First-principles data

crystal	space group	system	method	remark	substitution energy [eV]
AlGa$_{3}$AsSb$_{3}$	P1, triclinic	Ge substituting for Sb (GeSb) (site 2 of 3), 1 in 12	DFT (LDA)	doubtful: it includes the strain energy of another functional's geometry	0.7
La4YSe5	I4/mmm	Te substituting for Se (next to 6 La), 1 in 25	MACE-MPA-0 (machine-learned potential)	-	1.0